DFT results

Formula  System  Functional  Remark  Result
Si–N bond cleavage by aqueous OH⁻ in the silicon nitride cluster model Si(OH)₃-NHSi(OH)₃  associative pathway, 3 additional explicit waters, etchant concentration 1 mol/L  LC-ωPBE-D3(BJ)/SMD//B3LYP-D4  this method missed its lab check; the change with temperature is unreliable; ωB97M-V's Si-N barriers are far below those from measured etch rates  log10 of the pseudo-first-order Eyring rate constant per bond in s⁻¹ at 80 °C and 1 mol/L etchant 5.5
gas-phase dissociative ionization e⁻ + Ti(NH2)2(NMe2)2 → Ti(NH2)(NMe2)2⁺ + NH2 + 2 e⁻  -  r2SCAN-D4//ωB97X-D3(BJ)  not checked against measurements  thermochemical threshold at 0 K 9.40 eV
elementary step CH₃NH(ad) → CH₃(ad) + NH(ad) on TiSi(210) terminated by Si atoms (axis order b < c < a)  -  r2SCAN+rVV10//rev-vdW-DF2  not checked against measurements  surface reaction energy ΔE, each adsorbate in its own cell -0.75 eV
MeNH2 adsorbed on Si(100)-(2×1), with one OH and one H on each dimer, and every OH on the same side of the row  associative (non-dissociative) adsorption at 0.85 nm⁻²  r2SCAN+rVV10  -  min. d(H···N), H-bond with surface O-H as the donor 1.59 Å; largest change in carbon-hydrogen bond length on adsorption -0.008 Å; largest change in nitrogen-hydrogen bond length on adsorption 0.007 Å; largest change in carbon-nitrogen bond length on adsorption 0.005 Å
gas-phase dissociation Se(OEt)2⁺ → Se(OEt)⁺ + OEt  -  ωB97M-V//ωB97X-D3(BJ)  not checked against measurements; a structure keeps a stray imaginary mode  E_diss at 0 K 2.87 eV
a single Cu adatom at an A step (with a square microfacet), with Ag in every second site of its edge, of Cu(111)  -  transition-state theory on r2SCAN+rVV10  this method missed its lab check on barriers; the added element's arrangement is assumed; only a scale, as the barrier is under 3 kT  on-terrace surface-diffusion hopping rate per path at 25 °C 1.6e+11 s⁻¹; on-terrace surface-diffusion hopping rate per path at 100 °C 2.7e+11 s⁻¹; on-terrace surface-diffusion hopping rate per path at 250 °C 4.7e+11 s⁻¹; on-terrace surface-diffusion hopping rate per path at 400 °C 6.5e+11 s⁻¹
reaction Ti(N(CH3)2)2N* → Ti(N(CH3)2)N* + N(CH3)2* on N/Ti-terminated TiN(100)  -  r2SCAN+rVV10//rev-vdW-DF2  this method puts whole depositions too far uphill  surface reaction energy ΔE, each adsorbate in its own cell 1.57 eV
amorphous indium gallium zinc oxide with an atomic ratio of In:Ga:Zn = 10:1:1  In atom (bonded to 5 O; 3.52 Å from the defect) at an O vacancy (charge +2; the missing O was bonded to 3 In and 1 Zn; nearest metals In at 2.5 Å, In at 2.5 Å, In at 2.6 Å, Zn at 2.7 Å and In at 3.3 Å)  HSE06 on r2SCAN geometries  such values missed their lab check, which had only other elements; a learned potential made the glass  C_Q(¹¹⁵In) -135 MHz
TaBr → Ta + Br (gas phase)  -  ωB97M-V//ωB97X-D3(BJ)  not checked against measurements; includes a large, rough spin-orbit shift; a ground state's spin is unsure; an atom's spin-orbit lowering may be too small  BDE(0 K) 3.48 eV
amorphous BN with sp² bonding  one He atom, at the saddle point of the hop through one cell's limiting aperture, a ring window of 7 B and 7 N atoms, centered 2.01 Å from the closest atom of the undeformed glass, nearest contact He–N 2.16 Å  r2SCAN+rVV10  the glass is a bond-switching model  largest harmonic wavenumber of the guest species with the host immobilized 740 cm^-1; 2nd highest harmonic frequency of the guest (host atoms fixed) 450 cm^-1
aluminium antimonide  germanium incorporated on the aluminum sublattice, q = +1, n_def = 1 × 10²⁰ cm⁻³, no scattering by free carriers  r2SCAN + T-matrix and Boltzmann transport  this method missed its lab check on dopants that give free carriers; the defect's scattering is probably a little low  defect contribution to the mean phonon scattering rate at 0.5 THz 0.013 ns⁻¹; defect contribution to the mean phonon scattering rate at 1 THz 0.29 ns⁻¹; defect contribution to the mean phonon scattering rate at 1.5 THz 3.0 ns⁻¹; defect contribution to the mean phonon scattering rate at 2 THz 17 ns⁻¹; defect contribution to the mean phonon scattering rate at 3 THz 13 ns⁻¹
amorphous indium gallium zinc oxide with an atomic ratio of In:Ga:Zn = 4:2:3  O atom (bonded to 1 In, 2 Ga and 1 Zn at 1.86 to 2.25 Å), undefected host, quenched structure no. 6  LAK on r2SCAN geometries  such values missed their lab check; a learned potential made the glass  ¹⁷O quadrupolar coupling constant C_Q -2.29 MHz
bare W(110) against SiOCH (modelled by methylated amorphous SiO₂ with 2.8 Si-CH₃ and 1.4 OH per nm²)  initial uptake of pentakis(dimethylamido)tantalum after the inhibitor acetylacetone (enol) (100 Pa; a layer with a one-molecule gap in each cell wherever it stays), p_precursor = 10 Pa  transition-state theory on r2SCAN+rVV10 (no better than guessing on published processes)  this method missed its lab check on sticking probabilities; first steps on ideal surfaces, not a film's selectivity; one patch of a glass that a learned potential made; the slab may have a lower form; this approach missed its lab check on selectivity; uptake on W(110) is rough  log10(R_W(110)/R_SiOCH) for uptake at 150 °C -13.5; log10(R_W(110)/R_SiOCH) for uptake at 250 °C -13.2
Ir(111)-(2×2) with 0.25 ML of O in fcc sites  Xe atom (bonded to Ir of the surface) of reacted XeF2 (split into Xe (on Ir) and 2 × F (on Ir)), at a coverage of 0.98/nm²  PBEsol ΔSCF on r2SCAN+rVV10 geometries  its lab check passed, but had no case like this; other products may be lower  Xe 3d5/2 XPS peak position on a Fermi-referenced binding-energy scale calibrated with one measured line 669.29 eV
OH-terminated amorphous Al₂O₃ (7.2 OH nm⁻²)  reaction O-H* + WCl5 → O-WCl4* + HCl at a full inhibitor layer of acetylacetone (enol) (bound by Hacac + OH* → C5H7O2* + H2O; 3.6 per nm²), less one molecule per cell,, 10 Pa gas pressure, 1.11 nm² cell  transition-state theory on HSE06-D3(BJ)//r2SCAN+rVV10  not checked against measurements; a product has no bond to the surface, and might desorb; a surface atom is drawn up, over an unknown barrier; from a constrained structure, not a true saddle; one patch of a glass that a learned potential made; the slab has a lower form; the top may be a constrained point on the way into the layer; with estimated vibrations  log10 of the reverse rate constant in s⁻¹ at 400 °C 2.0
Si0.5Ge0.5(100)-(2×1), with one H on each dimer atom  surface Ge atom (bonded to H and 2 Ge, and to Zn of the adsorbate; 0.2 Å above the adsorbate-free surface's top heavy atom) beside reacted ZnEt2 (split into C2H5Zn (on Ge) and C2H5 (on Si)), coverage 0.82 per nm²  r2SCAN on r2SCAN+rVV10 geometries  one random arrangement of the alloy; other products may be lower  Ge Bader charge (ground state) 0.16 e; net Bader charge of the core-ionized germanium atom, core-hole charge included -0.08 e